intermetallic BaRu2Sn in R-3m, no. 166 by WC (remark: doubtful: it includes the strain energy of another functional's geometry) -> enthalpy of formation 0.07 eV atom⁻¹
Cd4Mg2Se5Te in Cm, no. 8 by LDA (remark: doubtful: it includes the strain energy of another functional's geometry) -> enthalpy of formation -0.68 eV atom⁻¹
yttrium gallium nitride (YGaN2) in P-4m2, no. 115 by LDA -> enthalpy of formation -1.09 eV atom⁻¹
Cd3Hg2SeTe4 in R3m by r2SCAN -> enthalpy of formation -0.44 eV atom⁻¹
Pb2Zn3STe4 in R3m, no. 160 by HSE06 -> enthalpy of formation -0.45 eV atom⁻¹
hafnium tin selenide (HfSn2Se6) in R-3, no. 148 by PET-MAD-S 1.6 (machine-learned potential) (remark: doubtful: it includes the strain energy of another functional's geometry) -> enthalpy of formation -0.75 eV atom⁻¹
TlTeS in P1, no. 1 by PBEsol -> enthalpy of formation -0.15 eV atom⁻¹
HfSnSe2Te2 in C2/m, no. 12 by HSE06 (remark: doubtful: it includes the strain energy of another functional's geometry) -> enthalpy of formation -0.70 eV atom⁻¹